Calculated properties

cerium iridium silicide (CeIr3Si2) (P6/mmm, #191)
functional: r²SCAN
Si 3p orbital occupancy per atom: 2.7
Si 3p-band center vs. EF (occupied states): -4.83 eV

KGdSiS4 (P21, #4)
functional: r²SCAN+rVV10
K 3p orbital occupancy per atom: 6.0
normalized first moment of the occupied K 3p projected density of states about the VBM: -12.68 eV
Gd 5d orbital occupancy per atom: 1.7
Gd 4f orbital occupancy per atom: 7.1
normalized first moment of the occupied Gd 4f projected density of states about the VBM: -4.08 eV
Si 3p orbital occupancy per atom: 2.2

barium cadmium ruthenium oxide (Ba3CdRuO6) (R-3c, #167)
functional: r²SCAN
O 2p orbital occupancy per atom: 5.1
normalized first moment of the occupied O 2p projected density of states about the VBM: -3.36 eV

Ti2TaGe2 (P4/mbm)
functional: r²SCAN
Ti 3d orbital occupancy per atom: 3.0
Ti 3d-band center vs. EF (occupied states): -1.81 eV
Ta 5d orbital occupancy per atom: 4.1
Ta 5d-band center vs. EF (occupied states): -1.89 eV
Ge 4s orbital occupancy per atom: 1.3
Ge 4s-band center vs. EF (occupied states): -9.53 eV

Li2Pb2US6 (C2/m)
functional: r²SCAN+rVV10
S 3p orbital occupancy per atom: 4.6
normalized first moment of the occupied S 3p projected density of states about the VBM: -1.84 eV

YZrTi (Pmmn)
functional: r²SCAN
Y 4d orbital occupancy per atom: 2.2
Y 4d-band center vs. EF (occupied states): -1.26 eV
Zr 4d orbital occupancy per atom: 3.2
Zr 4d-band center vs. EF (occupied states): -1.27 eV
Ti 3d orbital occupancy per atom: 2.8
Ti 3d-band center vs. EF (occupied states): -1.19 eV

CaPb(CO3)2 (R-3)
functional: r²SCAN
Pb 6s orbital occupancy per atom: 1.9
normalized first moment of the occupied Pb 6s projected density of states about the VBM: -5.37 eV
Pb 6p orbital occupancy per atom: 0.8
normalized first moment of the occupied Pb 6p projected density of states about the VBM: -3.88 eV
C 2p orbital occupancy per atom: 1.4
normalized first moment of the occupied C 2p projected density of states about the VBM: -6.13 eV

La8Ru2Ir3 intermetallic (C2/m, #12)
functional: r²SCAN
La 5d orbital occupancy per atom: 2.1
La 5d-band center vs. EF (occupied states): -2.10 eV
La 4f orbital occupancy per atom: 0.2
La 4f-band center vs. EF (occupied states): -1.88 eV
Ru 4d orbital occupancy per atom: 7.5
Ru 4d-band center vs. EF (occupied states): -1.77 eV

thallium cadmium fluoride (Tl3Cd2F7) (I4/mmm, #139)
functional: r²SCAN
F 2p orbital occupancy per atom: 5.7
normalized first moment of the occupied F 2p projected density of states about the VBM: -2.23 eV

Hf4CuAu (P4/mmm)
functional: r²SCAN
Hf 5d orbital occupancy per atom: 3.1
Hf 5d-band center vs. EF (occupied states): -1.85 eV
Cu 3d orbital occupancy per atom: 9.6
Cu 3d-band center vs. EF (occupied states): -3.47 eV
Au 5d orbital occupancy per atom: 9.5
Au 5d-band center vs. EF (occupied states): -5.41 eV

Mg4CdIn3 (P4/mmm)
functional: r²SCAN
Cd 4d orbital occupancy per atom: 10
Cd 4d-band center vs. EF (occupied states): -9.26 eV
In 5s orbital occupancy per atom: 1.4
In 5s-band center vs. EF (occupied states): -5.43 eV
In 5p orbital occupancy per atom: 2.8
In 5p-band center vs. EF (occupied states): -3.01 eV

cesium rubidium hafnium selenide (CsRbHfSe3) (C2/c, #15)
functional: r²SCAN+rVV10
Cs 5p orbital occupancy per atom: 6.0
normalized first moment of the occupied Cs 5p projected density of states about the VBM: -8.33 eV
Rb 4p orbital occupancy per atom: 6.0
normalized first moment of the occupied Rb 4p projected density of states about the VBM: -10.65 eV
Hf 5d orbital occupancy per atom: 2.7
Se 4p orbital occupancy per atom: 4.9

MgSiF6 (Fm-3m)
functional: r²SCAN
Si 3p orbital occupancy per atom: 0.6
normalized first moment of the occupied Si 3p projected density of states about the VBM: -4.48 eV
F 2p orbital occupancy per atom: 5.7
normalized first moment of the occupied F 2p projected density of states about the VBM: -2.14 eV

Mg2Ga4Sn (P-1)
functional: r²SCAN
Ga 4s orbital occupancy per atom: 1.2
Ga 4s-band center vs. EF (occupied states): -6.16 eV
Ga 4p orbital occupancy per atom: 2.3
Ga 4p-band center vs. EF (occupied states): -3.45 eV
Sn 5s orbital occupancy per atom: 1.6
Sn 5s-band center vs. EF (occupied states): -6.77 eV

BaCr(PO4)2 (P-3, #147)
functional: r²SCAN+U
O 2p orbital occupancy per atom: 5.0
normalized first moment of the occupied O 2p projected density of states about the VBM: -3.03 eV

PbSn3Te4 (Pm-3m)
functional: r²SCAN+rVV10
Pb 6s orbital occupancy per atom: 1.9
normalized first moment of the occupied Pb 6s projected density of states about the VBM: -8.40 eV
Pb 6p orbital occupancy per atom: 1.8
Sn 5s orbital occupancy per atom: 1.9
normalized first moment of the occupied Sn 5s projected density of states about the VBM: -6.72 eV
Sn 5p orbital occupancy per atom: 1.9